Calculated properties

formula	space group	theory	remark	result
monoclinic TaS3(10-1)/hexagonal Hf(10-10) interface	-	r²SCAN+rVV10	-	work of separation W_sep 3.64 J/m^2; closest atomic contact across the interface 2.44 angstrom; contact potential 0.967 eV
P3221 SiO2(10-10) on F-43m ZnS(110)	-	r²SCAN+rVV10	-	closest atomic contact across the interface 1.83 angstrom
Nd1 Sb1 Sc1	I4/mmm	r2SCAN	-	ρ_calc 6.24 g/cm3; decomposition energy ΔE_d (compound minus competing phases) -51 meV per atom; total density of states (TDOS) at E_F 0.88 per eV per atom
cubic ZnSe(111)A/SnSe(100) (Pnma) interface	-	r²SCAN+rVV10	-	work of separation W_sep 0.402 J/m^2; closest atomic contact across the interface 2.73 angstrom; interface dipole Δ 0.287 eV
Pnma PrScO3(001) on Fd-3m Ge(110), fit 2	-	r²SCAN+rVV10 with HSE06 band edges	4f levels left out	valence band lineup (PrScO3 measured from Ge) -3.71 eV; conduction band lineup (PrScO3 measured from Ge) 1.69 eV
Pnnm Pd2B(110) on Pnma BaH2(001)	-	r²SCAN+rVV10 with HSE06 band edges	this method failed a lab check: a barrier's change between two metals on one substrate	Φ_Bn 1.23 eV; Φ_Bp 2.66 eV
Im-3m K(110) on P21/c TaON(100)	-	r²SCAN+rVV10 with HSE06 band edges	this method failed a lab check: a barrier's change between two metals on one substrate	Φ_Bn 0.541 eV; Φ_Bp 2.54 eV
tetragonal Cu2ZnGeS4(001)/cubic SrTiO3(100)	-	r²SCAN+rVV10 with HSE06 band edges	-	valence band lineup (Cu2ZnGeS4 measured from SrTiO3) 1.43 eV; conduction band lineup (Cu2ZnGeS4 measured from SrTiO3) -0.248 eV